Calculated properties

compound	symmetry	case	functional	remark	result
Mg<sub>3</sub>La<sub>4</sub>Ge	P4/mmm	-	HSE06	-	N(E) within ~0.4 eV of E<sub>F</sub> 0.710 states/eV per atom
Sc<sub>4</sub>RuCo	I422	-	BEEF-vdW	-	N(E) within ~0.4 eV of E<sub>F</sub> 1.057 states/eV per atom
Ge<sub>10</sub>Si<sub>3</sub>C<sub>3</sub>	P3m1	neutral V<sub>Ge</sub> center (site 3 of 10), 48-atom simulation cell	GFN1-xTB (tight binding)	doubtful: a label or description may not fit the structure that was computed	N(E) within ~0.4 eV of E<sub>F</sub> 0.227 states/eV per atom
Cu<sub>2</sub>Cr<sub>3</sub>SbS<sub>8</sub>	R-3m	Zn<sub>Cu</sub> center, 1 out of 4	HSE06	-	N(E) within ~0.4 eV of E<sub>F</sub> 0.043 states/eV per atom; spin polarization around the Fermi energy -72.65 %; net μ<sub>spin</sub> per cell 17 μB; max. atomic spin moment m<sub>s</sub> 2.871 μB
La<sub>2</sub>IrGe<sub>3</sub>	P6/mmm	Hf<sub>La</sub> center (next to 12 Ge), 1 out of 8	r²SCAN	-	N(E) within ~0.4 eV of E<sub>F</sub> 0.385 states/eV per atom
HfZrTi<sub>3</sub>N<sub>5</sub>	I4mm	-	HSE06	-	N(E) within ~0.4 eV of E<sub>F</sub> 0.324 states/eV per atom
BaIrGe	P4/nmm	-	r2SCAN+SOC	-	N(E) within ~0.4 eV of E<sub>F</sub> 0.548 states/eV per atom
HfGa2	Cmmm	-	PBEsol	-	N(E) within ~0.4 eV of E<sub>F</sub> 0.340 states/eV per atom
Ba3ZrCr2O9	P-3m1	neutral Ba vacancy (site 2 of 2), 30-atom cell	r²SCAN	-	N(E) within ~0.4 eV of E<sub>F</sub> 0.354 states/eV per atom; spin polarization around the Fermi energy 99.35 %; net μ<sub>spin</sub> per cell 6 μB; max. atomic spin moment m<sub>s</sub> 1.995 μB
La<sub>2</sub>Pd<sub>4</sub>As<sub>3</sub>P	P-4m2	Au<sub>Pd</sub> center (site 1 of 3), 1 out of 16	AM05	-	N(E) within ~0.4 eV of E<sub>F</sub> 0.372 states/eV per atom
Nb<sub>2</sub>In<sub>5</sub>	P4/mbm	-	HSE12s+SOC	-	N(E) within ~0.4 eV of E<sub>F</sub> 0.355 states/eV per atom
Cu3Pd3Au6In4	Fmmm	-	BLYP	doubtful	N(E) within ~0.4 eV of E<sub>F</sub> 0.335 states/eV per atom